Simulation summary

Q: What does AM05 give for a free-standing 2D crystal of indium aluminum telluride (In₅AlTe₆) (remark: doubtful)?
A: The EA is 3.60 eV.